{"formula": "NbW3S3Se5", "sg": "P3m1", "xc": "rev-vdW-DF2", "V/N [A^3/atom]": 19.9}
{"formula": "RuCo2IrRh2Al6", "sg": "Pmm2", "case": "Pmm2 order with 50% unlike pairs", "xc": "MACE-MPA-0 (machine-learned potential)", "V/N [A^3/atom]": 13.0}
{"formula": "Ba₂VO₃H", "sg": "Immm, no. 71", "case": "at 12 GPa", "xc": "PBEsol", "remark": "doubtful: it relaxed to a cell whose proportions differ from the given one's by over 8%", "V/N [A^3/atom]": 13.1}
{"formula": "TaNiSi₃", "sg": "P2/m, no. 10", "xc": "MACE-MPA-0 (machine-learned potential)", "remark": "doubtful: it relaxed to a cell whose proportions differ from the given one's by over 8%", "V/N [A^3/atom]": 14.2}